La2Rh3CuAl4 in P-4m2, substitutional Mn impurity at the Cu site (Mn_Cu), 1/4 substitution by hybrid DFT (HSE06) -> near-Fermi-level density of states (DOS, window half-width ≈ 0.4 eV) 0.587 states/eV per atom, spin polarization ratio near the Fermi energy -1.27 %, cell spin magnetic moment 3.129 μ_B, largest local magnetic moment (spin contribution) 4.204 μ_B